Simulation summary

Calculations on Ga substituting for B (site 2 of 3) in HfFeB4 (space group Cmmm) (1 in 16) with SG4 yield an electronic density of states near the Fermi level (within about 0.4 eV) of 0.374 states/eV per atom.
With r²SCAN+SOC, we obtain for F substituting for B in V3B2 (space group P4/mbm) (1 in 12) an electronic density of states near the Fermi level (within about 0.4 eV) of 0.386 states/eV per atom.
With DFT (r2SCAN), we obtain for the Zn<sub>Si</sub><sup>×</sup> defect in tetragonal BaZn<sub>2</sub>GeSi (space group I4mm) (supercell of 25 atoms) an electronic density of states near the Fermi level (within about 0.4 eV) of 0.212 states/eV per atom.
Calculations on HfZrCr4 (space group F-43m) with r²SCAN-L yield an electronic density of states near the Fermi level (within about 0.4 eV) of 0.798 states/eV per atom.
With DFT (r2SCAN), we obtain for monoclinic CoZnO<sub>2</sub> (space group Pc) an electronic density of states near the Fermi level (within about 0.4 eV) of 0.231 states/eV per atom and a highest spin moment of any atom of 2.372 Bohr magnetons.
Calculations on the H<sub>i</sub><sup>×</sup> defect in orthorhombic TaW<sub>3</sub>N<sub>4</sub> (space group Pmm2) (supercell of 32 atoms) with hybrid DFT (HSE06) yield an electronic density of states near the Fermi level (within about 0.4 eV) of 0.328 states/eV per atom.
With hybrid DFT (HSE06), we obtain for monoclinic Sr<sub>3</sub>Ag<sub>2</sub>Ga<sub>7</sub> (space group C2/m) an electronic density of states near the Fermi level (within about 0.4 eV) of 0.324 states/eV per atom.
Calculations on W substituting for Au in B11 TiAu (space group P4/nmm) (1 in 16) with hybrid DFT (HSE06) yield an electronic density of states near the Fermi level (within about 0.4 eV) of 0.434 states/eV per atom.
Calculations on TiAl3-type Pd<sub>3</sub>In with DFT (LDA) yield an electronic density of states near the Fermi level (within about 0.4 eV) of 0.558 states/eV per atom.
Calculations on the Au<sub>Cd</sub> defect in cubic NiCd<sub>3</sub> (space group Pm-3m) (16.7% Au doping) with LDA (VWN)+SOC yield an electronic density of states near the Fermi level (within about 0.4 eV) of 0.473 states/eV per atom.
With DFT (r2SCAN), we obtain for monoclinic HfTi<sub>4</sub>C<sub>5</sub> (space group C2/m) an electronic density of states near the Fermi level (within about 0.4 eV) of 0.137 states/eV per atom.
Calculations on the P<sub>Se</sub><sup>×</sup> defect (site 1 of 2) in monoclinic Sc<sub>4</sub>PSe<sub>2</sub>S (space group P2/m) (supercell of 32 atoms) with DFT-PBEsol yield an electronic density of states near the Fermi level (within about 0.4 eV) of 0.433 states/eV per atom.